{"formula": "Lu4PAsBiSb", "sg": "P2/m, monoclinic", "xc": "rev-vdW-DF2", "D(E) averaged from about 0.2 eV below to about 0.2 eV above EF [states/eV per atom]": 0.172}
{"formula": "Ru2GeZn", "sg": "P4/mmm, tetragonal", "xc": "r²SCAN", "D(E) averaged from about 0.2 eV below to about 0.2 eV above EF [states/eV per atom]": 0.969, "⟨vF⟩ [10⁵ m/s]": 3.797, "direction-averaged Drude plasma frequency [eV]": 6.884, "ab-plane unscreened plasma frequency [eV]": 7.033, "unscreened plasma frequency along c [eV]": 6.574, "orientationally averaged ρλ figure of merit [10⁻¹⁶ Ω m²]": 6.264}
{"formula": "Cu5SbTe2", "sg": "I4/mmm, tetragonal", "case": "fixed Ni5SbTe2 cell", "xc": "r2SCAN+rVV10", "D(E) averaged from about 0.2 eV below to about 0.2 eV above EF [states/eV per atom]": 0.290}
{"formula": "ZnPd2Ir", "sg": "I4/mmm, tetragonal", "xc": "TM", "D(E) averaged from about 0.2 eV below to about 0.2 eV above EF [states/eV per atom]": 1.179, "⟨vF⟩ [10⁵ m/s]": 2.086}
{"formula": "LaPtNiAl", "sg": "R3m", "xc": "HSE06", "D(E) averaged from about 0.2 eV below to about 0.2 eV above EF [states/eV per atom]": 0.467, "⟨vF⟩ [10⁵ m/s]": 5.490}
{"formula": "Ga2Ru2YC", "sg": "P4/mmm, tetragonal", "xc": "HSE06", "D(E) averaged from about 0.2 eV below to about 0.2 eV above EF [states/eV per atom]": 0.416, "GH [GPa]": 103.2, "VRH Young's modulus [GPa]": 259.0, "elastic stiffness constant C11 [GPa]": 389.0, "elastic stiffness constant C12 [GPa]": 133.6, "elastic stiffness constant C13 [GPa]": 83.33}
{"formula": "ZrVC", "sg": "Cmmm", "xc": "PBEsol", "D(E) averaged from about 0.2 eV below to about 0.2 eV above EF [states/eV per atom]": 0.657, "direction-averaged Drude plasma frequency [eV]": 3.447, "orientationally averaged ρλ figure of merit [10⁻¹⁶ Ω m²]": 13.40}
{"formula": "PbZnAs2", "sg": "I-42d, tetragonal", "case": "pressurized to 2 GPa", "xc": "HSE06", "D(E) averaged from about 0.2 eV below to about 0.2 eV above EF [states/eV per atom]": 0.007}